{"formula": "Ag2AsS3", "sg": "Imm2", "case": "-4.5% biaxial strain in the (100) plane", "xc": "TM", "remark": "doubtful: it relaxed to a cell whose proportions differ from the given one's by over 8%", "average volume per atom [A^3/atom]": 20.5}
{"formula": "RbC2N2Br", "sg": "C2/m", "case": "-1.5% biaxial strain in the (001) plane", "xc": "GGA-PBEsol", "remark": "without LO-TO splitting", "highest optical phonon frequency at Γ [cm-1]": 2139}
{"formula": "Sc₂NiAl", "sg": "Pmm2, orthorhombic", "xc": "GGA-PBEsol", "average volume per atom [A^3/atom]": 17.3}
{"formula": "NaGaAs", "sg": "C2/m, monoclinic", "case": "-2% equibiaxial strain in (001)", "xc": "BEEF-vdW", "remark": "without LO-TO splitting", "highest optical phonon frequency at Γ [cm-1]": 256}
{"formula": "La₂AsTe", "sg": "P4/mmm, tetragonal", "xc": "GGA-PBEsol", "bulk modulus B [GPa]": 68}
{"formula": "Ge3Si7", "sg": "Imm2", "case": "-0.5% uniaxial strain along [010]", "xc": "r²SCAN", "average volume per atom [A^3/atom]": 20.8}
{"formula": "HfCo₂Au", "sg": "P4/mmm, tetragonal", "xc": "DFT-LDA", "magnetic moment [μB per atom]": 0.20}
{"formula": "Hg₃SnS₂Te₂", "sg": "P3m1, trigonal", "case": "under 6 GPa pressure", "xc": "GGA-PBEsol", "remark": "without LO-TO splitting", "highest optical phonon frequency at Γ [cm-1]": 291}